Relaxed structures from a DFT study of O on C's site at the C core of the Lomer edge dislocation in SiC (F-43m)

They can include metastable forms and reference structures, such as a clean host or a free molecule. Learned potentials proposed many of the starting structures, and made any amorphous part.

The defect in the dipole's cell (C279OSi280), relaxed in r2SCAN:
560
Lattice="15.3561 -15.482 -1.5404 15.3562 15.482 1.5401 0 0 12.3218" pbc="T T T"
Si 15.315 -13.82 0
C 13.916 -12.653 0
C 16.969 -12.725 0
Si 15.748 -9.397 0
Si 18.828 -9.442 0
Si 12.738 -9.32 0
Si 9.729 -9.209 0
C 20.431 -8.354 0
C 14.276 -8.265 0
C 17.314 -8.305 0
C 8.187 -8.195 0
C 11.27 -8.208 0
Si 6.652 -5.16 0
Si 9.729 -5.162 0
Si 12.738 -5.072 0
Si 15.734 -4.989 0
Si 18.822 -4.949 0
Si 21.965 -4.881 0
Si 25.119 -4.88 0.001
C 8.189 -4.177 0
C 5.181 -4.056 0
C 11.199 -4.06 0
C 14.167 -3.907 0
C 17.217 -3.861 0
C 20.341 -3.792 0
C 26.748 -3.792 0.001
C 23.544 -3.693 0
Si 7.043 -1.036 -0.001
Si 9.342 -1.042 0
Si 4.184 -0.669 -0.002
Si 12.203 -0.679 0
Si 1.129 -0.577 -0.001
Si 15.254 -0.584 0
Si 18.356 -0.516 0
Si 28.738 -0.517 0.001
Si 21.549 -0.365 0
Si 25.538 -0.366 0
C 15.069 -14.906 1.541
Si 14.074 -11.564 1.54
Si 17.123 -11.631 1.54
C 18.759 -10.561 1.54
C 15.664 -10.49 1.54
C 12.676 -10.376 1.54
Si 8.189 -7.183 1.54
Si 11.274 -7.187 1.54
Si 14.288 -7.196 1.54
Si 17.326 -7.193 1.54
Si 20.435 -7.204 1.54
Si 23.542 -7.212 1.54
C 6.641 -6.175 1.541
C 9.735 -6.177 1.54
C 12.779 -6.119 1.54
C 15.789 -6.083 1.54
C 18.868 -6.076 1.54
C 21.988 -6.037 1.54
Si 8.191 -3.173 1.54
Si 5.258 -3.011 1.537
Si 11.129 -3.017 1.54
Si 14.045 -2.822 1.54
Si 17.099 -2.758 1.54
Si 20.257 -2.667 1.54
Si 26.83 -2.671 1.54
Si 23.544 -2.539 1.54
C 9.607 -2.05 1.54
C 6.777 -2.045 1.54
C 3.938 -1.752 1.539
C 12.449 -1.76 1.54
C 15.468 -1.671 1.54
C 18.562 -1.612 1.54
C 28.538 -1.62 1.546
C 21.772 -1.48 1.54
C 25.32 -1.481 1.541
Si 6.239 1.439 1.54
Si 10.142 1.431 1.539
Si 3.05 1.601 1.54
Si 13.329 1.598 1.539
Si 16.417 1.663 1.541
Si 19.437 1.759 1.54
Si 27.65 1.756 1.541
Si 22.252 2.086 1.541
Si 24.831 2.084 1.54
C 8.181 2.406 1.54
C 4.78 2.655 1.54
C 11.592 2.65 1.537
C 14.764 2.758 1.54
C 17.815 2.833 1.541
C 26.386 3.046 1.54
C 20.697 3.052 1.542
C 23.542 3.322 1.541
Si 6.62 5.945 1.54
Si 9.749 5.943 1.541
Si 12.898 6.039 1.539
Si 15.979 6.088 1.543
Si 18.991 6.166 1.54
Si 22.002 6.275 1.54
C 8.186 7.109 1.54
C 11.297 7.126 1.54
C 14.416 7.181 1.542
C 17.451 7.223 1.543
C 20.459 7.276 1.541
Si 19.001 10.414 1.538
Si 12.906 10.534 1.539
Si 16.002 10.504 1.545
C 14.516 11.619 1.542
C 17.57 11.578 1.542
Si 15.315 -13.819 3.081
C 13.916 -12.653 3.081
C 16.969 -12.725 3.081
Si 15.747 -9.397 3.081
Si 18.827 -9.442 3.08
Si 12.737 -9.32 3.081
Si 9.729 -9.208 3.081
C 20.429 -8.354 3.08
C 14.276 -8.265 3.081
C 17.313 -8.305 3.081
C 8.186 -8.195 3.081
C 11.27 -8.208 3.081
Si 6.656 -5.159 3.079
Si 9.73 -5.161 3.08
Si 12.738 -5.072 3.081
Si 15.734 -4.989 3.081
Si 18.822 -4.949 3.08
Si 21.966 -4.881 3.081
Si 25.118 -4.882 3.079
C 8.191 -4.176 3.081
C 5.188 -4.052 3.08
C 11.2 -4.059 3.081
C 14.167 -3.907 3.081
C 17.217 -3.861 3.081
C 20.341 -3.792 3.08
C 26.751 -3.795 3.081
C 23.545 -3.694 3.08
Si 7.044 -1.035 3.08
Si 9.343 -1.041 3.08
Si 4.186 -0.667 3.079
Si 12.203 -0.679 3.08
Si 1.132 -0.574 3.08
Si 15.253 -0.584 3.08
Si 18.356 -0.517 3.08
Si 28.738 -0.514 3.081
Si 21.55 -0.366 3.08
Si 25.538 -0.366 3.081
C 5.901 0.379 3.08
C 10.481 0.374 3.08
C 2.801 0.517 3.08
C 13.579 0.515 3.08
C 16.666 0.576 3.08
C 19.761 0.674 3.081
C 27.328 0.67 3.081
C 22.724 1.069 3.081
C 24.362 1.068 3.081
Si 8.183 3.573 3.08
Si 11.46 3.75 3.077
Si 4.907 3.762 3.08
Si 14.605 3.844 3.08
Si 17.652 3.915 3.082
Si 20.604 4.103 3.083
Si 26.478 4.098 3.08
Si 23.541 4.287 3.081
C 6.594 4.782 3.08
C 9.773 4.776 3.079
C 12.963 4.909 3.075
C 16.064 4.995 3.083
C 19.043 5.117 3.087
C 22.01 5.271 3.081
C 25.073 5.269 3.081
Si 11.285 8.27 3.077
Si 14.398 8.286 3.078
Si 17.445 8.288 3.077
Si 20.462 8.297 3.079
C 9.742 9.445 3.08
C 12.864 9.405 3.084
C 15.945 9.401 3.114
C 18.954 9.367 3.081
Si 14.647 12.72 3.078
Si 17.702 12.675 3.07
C 16.272 13.814 3.082
C 15.069 -14.906 4.62
Si 14.073 -11.564 4.621
Si 17.123 -11.631 4.621
C 18.759 -10.561 4.621
C 15.664 -10.49 4.621
C 12.676 -10.375 4.621
Si 8.191 -7.183 4.621
Si 11.274 -7.187 4.621
Si 14.288 -7.196 4.621
Si 17.325 -7.193 4.621
Si 20.433 -7.205 4.621
Si 23.533 -7.214 4.62
C 6.643 -6.173 4.621
C 9.736 -6.176 4.621
C 12.779 -6.119 4.621
C 15.788 -6.083 4.621
C 18.867 -6.075 4.621
C 21.985 -6.038 4.621
Si 8.192 -3.173 4.621
Si 5.258 -3.011 4.621
Si 11.129 -3.017 4.621
Si 14.044 -2.821 4.621
Si 17.099 -2.758 4.621
Si 20.258 -2.667 4.621
Si 26.836 -2.673 4.621
Si 23.543 -2.54 4.62
C 6.777 -2.045 4.621
C 9.608 -2.049 4.621
C 12.449 -1.759 4.621
C 3.94 -1.75 4.621
C 15.468 -1.671 4.621
C 18.562 -1.612 4.621
C 28.534 -1.614 4.621
C 21.773 -1.481 4.621
C 25.321 -1.483 4.621
Si 6.239 1.439 4.621
Si 10.14 1.431 4.62
Si 3.05 1.601 4.621
Si 13.327 1.598 4.621
Si 16.416 1.662 4.62
Si 19.436 1.758 4.621
Si 27.65 1.756 4.621
Si 22.252 2.085 4.621
Si 24.831 2.085 4.621
C 8.18 2.406 4.621
C 4.779 2.655 4.621
C 11.591 2.65 4.619
C 14.763 2.756 4.62
C 17.813 2.831 4.622
C 26.386 3.046 4.621
C 20.698 3.051 4.621
C 23.542 3.322 4.621
Si 6.617 5.944 4.621
Si 9.738 5.939 4.617
Si 12.87 6.018 4.618
Si 15.977 6.08 4.619
Si 18.988 6.171 4.629
Si 22.001 6.275 4.62
C 8.18 7.107 4.621
C 11.281 7.121 4.613
C 14.404 7.149 4.589
C 17.429 7.247 4.635
C 20.456 7.28 4.621
Si 19.015 10.42 4.614
Si 12.908 10.534 4.62
Si 16.039 10.566 4.564
C 14.529 11.602 4.642
C 17.587 11.591 4.621
Si 15.315 -13.82 6.161
C 13.916 -12.653 6.161
C 16.969 -12.725 6.161
Si 15.747 -9.397 6.161
Si 18.827 -9.442 6.161
Si 12.737 -9.32 6.161
Si 9.729 -9.208 6.161
C 20.429 -8.354 6.161
C 14.276 -8.265 6.161
C 17.313 -8.305 6.161
C 8.186 -8.195 6.161
C 11.27 -8.208 6.161
Si 6.656 -5.159 6.163
Si 9.73 -5.161 6.161
Si 12.738 -5.072 6.161
Si 15.734 -4.989 6.161
Si 18.822 -4.949 6.161
Si 21.965 -4.881 6.161
Si 25.119 -4.882 6.162
C 8.192 -4.175 6.161
C 5.188 -4.052 6.163
C 11.2 -4.059 6.161
C 14.167 -3.907 6.161
C 17.217 -3.861 6.161
C 20.341 -3.792 6.161
C 26.752 -3.795 6.161
C 23.545 -3.694 6.161
Si 7.044 -1.035 6.162
Si 9.342 -1.041 6.161
Si 4.186 -0.667 6.163
Si 12.202 -0.679 6.161
Si 1.132 -0.574 6.162
Si 15.252 -0.584 6.161
Si 18.355 -0.517 6.161
Si 28.738 -0.514 6.16
Si 21.549 -0.366 6.161
Si 25.539 -0.366 6.16
C 5.901 0.379 6.162
C 10.48 0.375 6.161
C 2.801 0.517 6.162
C 13.579 0.515 6.161
C 16.666 0.577 6.161
C 19.761 0.674 6.161
C 27.328 0.67 6.161
C 22.723 1.068 6.161
C 24.362 1.067 6.161
Si 8.182 3.574 6.161
Si 11.46 3.748 6.161
Si 4.906 3.762 6.161
Si 14.601 3.84 6.161
Si 17.652 3.913 6.161
Si 20.604 4.1 6.161
Si 26.478 4.098 6.161
Si 23.541 4.287 6.161
C 6.593 4.781 6.161
C 9.772 4.778 6.161
C 12.964 4.908 6.161
C 16.059 4.996 6.161
C 19.045 5.112 6.161
C 22.009 5.271 6.161
C 25.072 5.269 6.161
Si 14.066 8.033 6.161
Si 11.272 8.251 6.161
Si 17.502 8.281 6.161
Si 20.467 8.296 6.161
C 9.735 9.444 6.16
C 12.843 9.416 6.162
C 18.959 9.379 6.161
O 16.164 9.571 6.162
Si 14.64 12.731 6.161
Si 17.709 12.681 6.161
C 16.274 13.814 6.161
C 15.068 -14.907 7.701
Si 14.074 -11.565 7.701
Si 17.123 -11.631 7.702
C 18.759 -10.561 7.701
C 15.664 -10.49 7.701
C 12.676 -10.376 7.701
Si 8.189 -7.183 7.702
Si 11.274 -7.187 7.701
Si 14.288 -7.196 7.701
Si 17.326 -7.193 7.701
Si 20.435 -7.204 7.701
Si 23.543 -7.212 7.701
C 6.642 -6.175 7.701
C 9.735 -6.176 7.701
C 12.779 -6.119 7.701
C 15.789 -6.083 7.701
C 18.868 -6.076 7.701
C 21.988 -6.037 7.701
Si 8.191 -3.173 7.702
Si 5.258 -3.01 7.705
Si 11.129 -3.017 7.702
Si 14.044 -2.821 7.701
Si 17.099 -2.758 7.702
Si 20.257 -2.667 7.701
Si 26.83 -2.671 7.701
Si 23.544 -2.54 7.701
C 6.777 -2.045 7.702
C 9.607 -2.049 7.702
C 3.938 -1.752 7.703
C 12.449 -1.759 7.702
C 15.468 -1.671 7.701
C 18.562 -1.612 7.701
C 28.538 -1.62 7.695
C 21.772 -1.48 7.701
C 25.32 -1.481 7.7
Si 6.238 1.439 7.702
Si 10.14 1.431 7.703
Si 3.05 1.601 7.702
Si 13.327 1.598 7.701
Si 16.416 1.662 7.702
Si 19.436 1.758 7.701
Si 27.649 1.756 7.701
Si 22.252 2.085 7.701
Si 24.831 2.084 7.701
C 8.18 2.406 7.702
C 4.779 2.655 7.702
C 11.591 2.65 7.703
C 14.763 2.756 7.702
C 17.813 2.831 7.701
C 26.386 3.046 7.701
C 20.698 3.051 7.701
C 23.542 3.322 7.701
Si 6.617 5.945 7.701
Si 9.739 5.94 7.705
Si 12.87 6.018 7.704
Si 15.977 6.08 7.704
Si 18.988 6.171 7.693
Si 22.001 6.275 7.702
C 8.181 7.107 7.701
C 11.281 7.121 7.71
C 14.404 7.15 7.733
C 17.43 7.247 7.687
C 20.456 7.28 7.701
Si 19.015 10.42 7.708
Si 12.908 10.534 7.702
C 14.53 11.602 7.68
C 17.588 11.591 7.702
Si 16.04 10.566 7.759
Si 15.315 -13.82 9.242
C 13.916 -12.654 9.242
C 16.969 -12.725 9.242
Si 15.748 -9.397 9.242
Si 18.828 -9.442 9.241
Si 12.738 -9.32 9.242
Si 9.729 -9.209 9.242
C 20.431 -8.354 9.241
C 14.276 -8.265 9.242
C 17.314 -8.305 9.242
C 8.187 -8.195 9.242
C 11.27 -8.208 9.241
Si 6.652 -5.16 9.242
Si 9.729 -5.162 9.242
Si 12.738 -5.072 9.242
Si 15.734 -4.989 9.242
Si 18.822 -4.949 9.241
Si 21.966 -4.881 9.242
Si 25.119 -4.88 9.24
C 8.189 -4.176 9.242
C 5.181 -4.056 9.242
C 11.199 -4.059 9.241
C 14.166 -3.907 9.242
C 17.217 -3.861 9.242
C 20.341 -3.792 9.241
C 26.748 -3.792 9.241
C 23.544 -3.694 9.242
Si 7.043 -1.035 9.243
Si 9.342 -1.041 9.242
Si 4.184 -0.669 9.244
Si 12.202 -0.679 9.242
Si 1.129 -0.577 9.243
Si 15.253 -0.584 9.242
Si 18.356 -0.517 9.242
Si 28.738 -0.517 9.24
Si 21.549 -0.365 9.241
Si 25.538 -0.366 9.241
C 5.9 0.379 9.243
C 10.48 0.374 9.242
C 2.801 0.516 9.242
C 13.579 0.515 9.242
C 16.666 0.576 9.242
C 19.761 0.674 9.241
C 27.329 0.668 9.24
C 22.723 1.069 9.241
C 24.362 1.068 9.241
Si 8.184 3.574 9.242
Si 11.46 3.75 9.245
Si 4.907 3.762 9.242
Si 14.605 3.844 9.242
Si 17.652 3.915 9.241
Si 20.604 4.103 9.239
Si 26.478 4.098 9.242
Si 23.541 4.287 9.241
C 6.594 4.782 9.242
C 9.773 4.776 9.243
C 12.964 4.908 9.247
C 16.064 4.995 9.239
C 19.044 5.117 9.236
C 22.01 5.271 9.241
C 25.073 5.268 9.241
Si 11.285 8.27 9.244
Si 14.398 8.286 9.245
Si 17.445 8.288 9.245
Si 20.462 8.297 9.244
C 9.742 9.445 9.242
C 12.864 9.405 9.238
C 15.945 9.401 9.208
C 18.954 9.367 9.241
Si 14.648 12.72 9.245
C 16.273 13.814 9.241
Si 17.702 12.675 9.252
C 15.068 -14.907 10.782
Si 14.074 -11.565 10.782
Si 17.124 -11.631 10.782
C 18.76 -10.561 10.782
C 15.664 -10.49 10.782
C 12.677 -10.376 10.782
Si 8.189 -7.183 10.782
Si 11.274 -7.187 10.782
Si 14.288 -7.196 10.782
Si 17.326 -7.193 10.782
Si 20.436 -7.204 10.782
Si 23.542 -7.21 10.781
C 6.641 -6.176 10.782
C 9.735 -6.177 10.782
C 12.779 -6.119 10.782
C 15.789 -6.083 10.782
C 18.868 -6.076 10.782
C 21.989 -6.037 10.782
Si 8.19 -3.174 10.782
Si 5.254 -3.013 10.782
Si 11.128 -3.017 10.782
Si 14.044 -2.822 10.782
Si 17.099 -2.758 10.782
Si 20.257 -2.667 10.782
Si 26.832 -2.669 10.782
Si 23.542 -2.538 10.781
C 9.607 -2.051 10.782
C 6.774 -2.047 10.782
C 3.933 -1.755 10.782
C 12.449 -1.76 10.782
C 15.468 -1.671 10.782
C 18.562 -1.612 10.782
C 28.531 -1.613 10.782
C 21.772 -1.48 10.782
C 25.318 -1.481 10.781
Si 6.239 1.439 10.782
Si 10.142 1.431 10.783
Si 3.05 1.601 10.782
Si 13.329 1.598 10.783
Si 16.417 1.663 10.782
Si 19.437 1.759 10.782
Si 27.65 1.754 10.782
Si 22.252 2.086 10.781
Si 24.831 2.084 10.781
C 8.181 2.406 10.783
C 4.78 2.656 10.782
C 11.592 2.651 10.784
C 14.764 2.757 10.782
C 17.815 2.833 10.781
C 26.387 3.044 10.782
C 20.698 3.052 10.78
C 23.542 3.322 10.781
Si 6.621 5.945 10.782
Si 9.749 5.943 10.781
Si 12.898 6.039 10.783
Si 15.98 6.088 10.779
Si 18.992 6.166 10.782
Si 22.002 6.275 10.782
C 8.186 7.109 10.782
C 11.297 7.126 10.782
C 14.416 7.181 10.78
C 17.451 7.223 10.779
C 20.459 7.276 10.782
Si 19.001 10.414 10.785
Si 12.907 10.534 10.784
Si 16.002 10.504 10.778
C 14.516 11.619 10.78
C 17.57 11.578 10.781
C 5.9 0.379 12.321
C 10.481 0.373 12.322
C 2.801 0.516 12.322
C 13.58 0.514 12.322
C 16.667 0.577 12.322
C 19.761 0.675 12.322
C 27.329 0.668 12.324
C 22.723 1.07 12.322
C 24.361 1.068 12.322
Si 8.185 3.575 12.322
Si 4.907 3.762 12.322
Si 11.466 3.757 12.322
Si 14.606 3.849 12.322
Si 17.654 3.918 12.322
Si 20.606 4.101 12.322
Si 26.478 4.097 12.322
Si 23.542 4.287 12.322
C 6.595 4.782 12.322
C 9.777 4.78 12.322
C 12.971 4.921 12.322
C 16.065 4.997 12.322
C 19.05 5.112 12.322
C 22.011 5.27 12.322
C 25.074 5.268 12.322
Si 11.294 8.273 12.322
Si 14.398 8.287 12.322
Si 17.445 8.288 12.322
Si 20.46 8.296 12.322
C 9.743 9.445 12.322
C 12.863 9.407 12.322
C 15.943 9.4 12.322
C 18.954 9.366 12.322
Si 14.635 12.723 12.322
Si 17.695 12.665 12.322
C 16.27 13.812 12.322
